Calculated properties

| Crystal | Symmetry | Functional | Result |
|---|---|---|---|
| C12H8MnN8 | P21 | HSE06 hybrid DFT | computed direct band gap 3.25 eV |
| NaTl2NpCl6 | C2/m | r2SCAN+rVV10 | computed direct band gap 1.81 eV; computed Eg^SOC 1.24 eV |